At the HSE06 on r2SCAN geometries level, a Ga atom (bonded to 4 O; 3.41 Å from the defect) at an O vacancy (charge 0; the missing O was bonded to 1 In, 1 Ga and 2 Zn; nearest metals Ga at 1.7 Å, In at 1.8 Å, Zn at 2.5 Å, Zn at 2.6 Å and Ga at 3.4 Å) in a-InGaZnO4 (cooling rate 270 K/ps) (remark: such values missed their lab check; a learned potential made the glass) shows a ⁷¹Ga quadrupolar coupling constant C_Q of -10.1 MHz.